Computed values

Task: estimate the PBE+D3(BJ) result for Li$_{2}$CuS$_{2}$ (P-4m2) (P-4m2-ordered, unlike-pair fraction 100%) (remark: doubtful: it includes the strain energy of another functional's geometry).
Answer: energy measured from that of the P-4m2 ordering with an unlike-pair fraction of 67% 52.35 meV/atom